Calculated properties

- amorphous InGaZnO4 of low density (5.53 g/cm³), O atom (neighbours In at 2.08 Å (which has 4 O), In at 2.18 Å (5 O), In at 2.28 Å (6 O), In at 2.33 Å (5 O); 2.65 Å from the defect) at an O vacancy (charge +2; the missing O was bonded to 3 In and 1 Ga; nearest metals In at 1.7 Å, Ga at 2.5 Å, In at 2.5 Å, In at 2.6 Å and Zn at 3.0 Å), 1 eV broadening, energy scale calibrated to ZnO's measured peak: r2SCAN with half a core hole (remark: not checked against measurements; a learned potential made the glass; includes a lasting rearrangement of the glass) X-ray absorption cross-section σ at O K-edge peak 1 of 4 1.02 Mb, O K-edge XAS intensity at the top of peak 2 of 4 (as a cross section) 0.87 Mb, O K-edge absorption cross section at the 3rd of 4 peaks 0.96 Mb, σ_peak (O K-edge, peak 4 of 4) 0.40 Mb